| Crystal | Space group | Case | Theory | Remark | Result |
|---|---|---|---|---|---|
| amorphous In-Ga-Zn oxide (In:Ga:Zn = 3:1:2) | - | In atom (bonded to 5 O; 3.75 Å from the defect) at an O vacancy (charge +2; the missing O was bonded to 1 In and 3 Zn; nearest metals Zn at 2.2 Å, In at 2.3 Å, Zn at 2.5 Å, Zn at 2.5 Å and Zn at 3.4 Å) | r²SCAN | such values missed their lab check, which had only other elements; a learned potential made the glass | ¹¹⁵In quadrupolar coupling constant C_Q 233 MHz; asymmetry parameter of the nuclear quadrupole interaction 0.28 |
| AlCpI2 adsorbed on Al/Ni-terminated NiAl(110) | - | - | RPBE//rev-vdW-DF2 | the same calculation in rev-vdW-DF2 missed its lab check; some starts fell apart, so it may be short-lived | surface binding energy of the adsorbate, Eb (negative if bound) -0.33 eV; energy of formation from Al(s), CH4(g), HI(g) and H2(g) 4.29 eV |
| the gas-phase reaction Si(nBu)(NMe2)3 → SiH(NMe2)3 + C4H8 | - | C4H8: 1-butene | PBE0-D3(BJ) | - | absolute wavenumber of the transition state's imaginary normal mode 411 cm^-1; length of the C-H bond being cleaved at the first-order saddle point 1.878 Å; length of the Si-C bond being cleaved at the first-order saddle point 2.269 Å; Si-H distance of the forming bond at the TS 1.572 Å |
| β-Si3N4 | - | Mg–vacancy complex (MgSi–VN), on the N site with 3 Si neighbours at a mean 1.73 Å, net spin 0 μB at charge -1 and 1 μB at charge -2 | HSE06 + one-dimensional multiphonon theory | such values missed their lab check badly, and real capture can be far faster | direct multiphonon electron capture cross-section at 300 K, charge state -1 7.6e-19 cm²; direct multiphonon electron capture cross-section at 150 K, charge state -1 9e-20 cm²; direct multiphonon electron capture cross-section at 450 K, charge state -1 2.1e-18 cm²; nonradiative electron capture coefficient at 300 K, direct multiphonon emission, for a center initially in charge state -1 1e-11 cm³/s; Eσ for electron capture near 300 K, initial charge state q = -1 0.07 eV |
| gaseous RuFCl⁺ | - | quartet, cation of: chlorofluororuthenium | PBE0-D3(BJ)//ωB97X-D3(BJ) | the doublet is spin-contaminated, so the true gap may differ much | electronic energy of the S = 1/2 state relative to the S = 3/2 state 0.50 eV |
| polar orthorhombic (Pca21) Hf0.5Zr0.5O2 with Y on 6.25% of the cation sites and compensating vacancies on 1.56% of the O sites | - | (001) film at 0% biaxial strain, one quasi-random Hf15Zr15Y2O63 cell | r2SCAN+rVV10 | not checked against measurements | a 5.262 Å; b-axis lattice parameter 5.055 Å; unit-cell dimension along the c axis 5.092 Å |
| reaction Ir(MeCp)* → Ir(cyclo[C(CH2)CHCHCHCH])* + H* on Ir(211) | - | - | optB88-vdW//rev-vdW-DF2 | the same calculation in rev-vdW-DF2 missed its lab check | forward barrier Ea,fwd, referenced to the adsorbed reactant 0.70 eV |
| amorphous TiO2 with 4.1 OH per nm² | - | dicarbonyl(methylcyclopentadienyl)(nitrosyl)molybdenum adsorbed, 1.46 nm² cell | transition-state theory on ωB97M-V//r2SCAN+rVV10 | not checked against measurements; one patch of a glass that a learned potential made | Arrhenius activation energy for molecular desorption (250 °C) 1.03 eV; base-10 logarithm of the rate constant for desorption of the intact molecule in s⁻¹ at 150 °C 5.9; base-10 logarithm of the rate constant for desorption of the intact molecule in s⁻¹ at 250 °C 8.3; base-10 logarithm of the rate constant for desorption of the intact molecule in s⁻¹ at 350 °C 9.9; base-10 logarithm of the rate constant for desorption of the intact molecule in s⁻¹ at 450 °C 11.0 |
| 4H-SiC | - | Ti–vacancy complex (TiSi–VSi), 4H polytype, charge -2, spin 1, on the hexagonal site of Si and the quasi-cubic site of Si, about Cs symmetry, nucleus: Si with 4 C at 1.83 to 1.91 Å, 1.83 Å from the atom with the most spin, mean of 2 alike, the 2nd highest in isotropic coupling's size of 3 such | PBEsol on HSE06 geometries | - | local spin population from Voronoi analysis 0.013 electrons |
| Si2CN4 | Aea2 | Al-for-Si substitution (AlSi) | HSE | a lower state may be missing; a charge may not be stable; a further charge may be stable; not checked against measurements | most positive stable charge 1 e |
| a free-standing (001) film of 4 cation layers cut from polar orthorhombic (Pca21) Hf0.5Zr0.5O2 | - | polar axis c, Hf and Zr in alternate planes, 1×2 cell, with 1 × (O²⁻ added on the positive face and O²⁻ taken off on the negative face) per 53 Å² cell | HSE06 on r2SCAN+rVV10 geometries | not checked against measurements; it may have no barrier to the lower form; only metastable; the k-mesh can miss a band edge | ionization potential (IP) on the positive-polarization side 8.68 eV; IE of the P⁻ face 7.86 eV; electron affinity χ of the positively poled surface 3.88 eV; EA of the negatively polarized surface 3.06 eV; theoretical electronic band gap (counting any surface states) 4.80 eV |
| ScAl7N8 | Cm | Ru on Al's site, an ordered alloy, on the 2a site with 4 N neighbours at a mean 1.91 Å, in the growth that favours it most, with chemical potentials relative to the elements of 0 eV for Ru and -2.23 eV for Al | r2SCAN with HSE06 band edges | the host itself is unstable; the chemical potentials are unsure; the defect may not keep this charge in a larger cell; an unsure finite-size correction; not checked against measurements | defect formation energy at the valence band maximum (q = +4) -0.07 eV |